Simulation summary

compound; symmetry; method; theoretical E_g^dir (G0W0+SOC) [eV]; theoretical difference between the direct and fundamental band gaps (G0W0+SOC) [eV]
TaS2Cl2; P-1, #2; G0W0 from r2SCAN (with r2SCAN's spin-orbit coupling added); 3.18; 0.05
Zr3TeO8; Pca2_1, #29; G0W0 from r2SCAN (with r2SCAN's spin-orbit coupling added); 4.42; 0.00
MgHg2CdGe2Si2P8; P1, #1; G0W0 from r2SCAN (with r2SCAN's spin-orbit coupling added); 2.10; 0.09
LaYS4; P2_1, #4; G0W0 from r2SCAN (with r2SCAN's spin-orbit coupling added); 2.01; 0.76